DFT results

According to MACE-MPA-0 (machine-learned potential), cristobalite-type boron orthophosphate (I-4, no. 82) (-1.5% [110] uniaxial strain, lateral dimensions fixed) has an elastic strain energy of 0.846 meV atom⁻¹ and a uniaxial stress (+ tensile, − compressive) of -1.611 GPa.
At the Stillinger-Weber (force field) level, a 2D sheet of ordered W₀.₅Mo₀.₅S₂ (+3% in-plane uniaxial strain perpendicular to the shortest lattice vector, other dimensions fixed) shows an elastic strain energy of 8.792 meV atom⁻¹ and a uniaxial membrane stress (negative in compression) of 3.248 N/m.
At the PET-MAD-S 1.6 (machine-learned potential) level, Ni3Sn2 (Pnma) (-1% biaxial strain in the (001) plane) shows an elastic strain energy of 2.380 meV atom⁻¹ and a half-trace of the in-plane stress tensor (compression negative) of -2.625 GPa.
At the PET-OMat-S (machine-learned potential) level, L11 PdPt (-3% biaxial strain parallel to (0001), zero out-of-plane strain) shows an elastic strain energy of 46.47 meV atom⁻¹ and a half-trace of the in-plane stress tensor (compression negative) of -17.53 GPa.
According to PET-OMat-S (machine-learned potential), tetragonal ordered SrZr₀.₅Ti₀.₅O₃ (I4/m, no. 87) (+1.5% equibiaxial strain in (110)) has an elastic strain energy of 6.057 meV atom⁻¹ and a half-trace of the in-plane stress tensor (compression negative) of 4.779 GPa.
According to DFT (PBEsol), hexagonal diamond elemental silicon (-1% [1-100] uniaxial strain) has an elastic strain energy of 1.070 meV atom⁻¹ and a uniaxial stress (+ tensile, − compressive) of -1.675 GPa.
According to DFT-LDA, a 2D sheet of ordered GaTe₀.₅Se₀.₂₅S₀.₂₅ (isotropic in-plane strain of +2.4%) has an elastic strain energy of 9.097 meV atom⁻¹ and a mean in-plane 2D stress (positive = tensile) of 1.951 N/m.
At the MACE-MPA-0 (machine-learned potential) level, monoclinic Ge₅Si₇ (Cm, no. 8) (-1% equibiaxial strain in (001)) shows an elastic strain energy of 1.746 meV atom⁻¹ and a half-trace of the in-plane stress tensor (compression negative) of -1.306 GPa.
According to DFT (PBE), wurtzite cuprous iodide (P6₃mc, no. 186) (+0.8% [0001] uniaxial strain) has an elastic strain energy of 0.279 meV atom⁻¹ and a uniaxial stress (+ tensile, − compressive) of 0.477 GPa.
According to GFN1-xTB (tight binding), monoclinic ordered Ge₀.₄Si₀.₆ (Cm, no. 8) (-2% equibiaxial strain in (010)) has an elastic strain energy of 8.947 meV atom⁻¹ and a half-trace of the in-plane stress tensor (compression negative) of -3.143 GPa.
According to PET-OMat-S (machine-learned potential), tetragonal NiCeLaO₄ (I4mm, no. 107) (+3% equibiaxial strain in (001)) (remark: doubtful: it relaxed to a cell whose proportions differ from the given one's by over 8%) has an elastic strain energy of 14.24 meV atom⁻¹ and a half-trace of the in-plane stress tensor (compression negative) of 5.424 GPa.
According to GFN1-xTB (tight binding), trigonal Si₃Ge₂Sn (P3m1, no. 156) (+2.4% biaxial strain parallel to (10-10), zero out-of-plane strain) has an elastic strain energy of 13.75 meV atom⁻¹ and a half-trace of the in-plane stress tensor (compression negative) of 3.518 GPa.
At the MACE-MPA-0 (machine-learned potential) level, monoclinic ordered CdS₀.₄Se₀.₆ (C2/m, no. 12) (under +2.25% shear between [100] and [010]) shows an elastic strain energy of 1.019 meV atom⁻¹ and a shear stress of 0.640 GPa.
According to MACE-MPA-0 (machine-learned potential), MnFePtCo5 (Pmmm) (-1% uniaxial strain along [010]) has an elastic strain energy of 1.002 meV atom⁻¹ and a uniaxial stress (+ tensile, − compressive) of -2.712 GPa.
According to SevenNet-l3i5 (machine-learned potential), WSiC2 (P3m1) (-3.6% biaxial strain in the (0001) plane) has an elastic strain energy of 39.62 meV atom⁻¹ and a half-trace of the in-plane stress tensor (compression negative) of -12.92 GPa.
At the DFT (PBEsol) level, orthorhombic Hf₃SiO₈ (Immm, no. 71) (+0.8% [010] uniaxial strain) shows an elastic strain energy of 0.901 meV atom⁻¹ and a uniaxial stress (+ tensile, − compressive) of 3.456 GPa.
At the MACE-MPA-0 (machine-learned potential) level, SrNi2As2 (I4/mmm) (+1.2% biaxial strain in the (001) plane) shows an elastic strain energy of 1.723 meV atom⁻¹ and a half-trace of the in-plane stress tensor (compression negative) of 1.292 GPa.
At the MACE-MPA-0 (machine-learned potential) level, tetragonal MnCuAs (+3% biaxial strain parallel to (001), zero out-of-plane strain) shows an elastic strain energy of 9.671 meV atom⁻¹ and a half-trace of the in-plane stress tensor (compression negative) of 3.375 GPa.
According to vdW-DF-cx, Li3SbO4 (I4/mmm) (+2.4% biaxial strain in the (001) plane) has an elastic strain energy of 9.301 meV atom⁻¹ and a half-trace of the in-plane stress tensor (compression negative) of 6.143 GPa.
According to PET-OMat-S (machine-learned potential), orthorhombic NiPtCoFe (Pmmm, no. 47) (+1% equibiaxial strain in (001)) has an elastic strain energy of 2.060 meV atom⁻¹ and a half-trace of the in-plane stress tensor (compression negative) of 2.602 GPa.
At the r2SCAN meta-GGA level, monoclinic ordered Sn₀.₁₂₅Si₀.₈₇₅ (Cm, no. 8) (+3% [100] uniaxial strain) shows an elastic strain energy of 8.778 meV atom⁻¹ and a uniaxial stress (+ tensile, − compressive) of 4.324 GPa.
At the PET-OMat-S (machine-learned potential) level, hexagonal ordered Ge₁.₅Si₁.₅N₄ (P-6, no. 174) (+2% [0001] uniaxial strain) shows an elastic strain energy of 5.756 meV atom⁻¹ and a uniaxial stress (+ tensile, − compressive) of 7.884 GPa.
At the PET-MAD-S 1.6 (machine-learned potential) level, tetragonal ordered W₀.₈₇₅Mo₀.₁₂₅ (P-4m2, no. 115) (+1% [110] uniaxial strain) shows an elastic strain energy of 1.357 meV atom⁻¹ and a uniaxial stress (+ tensile, − compressive) of 2.711 GPa.
According to DFT (PBEsol), Mg2ZnO3 (Immm) (+3% biaxial strain in the (001) plane) has an elastic strain energy of 17.58 meV atom⁻¹ and a half-trace of the in-plane stress tensor (compression negative) of 9.815 GPa.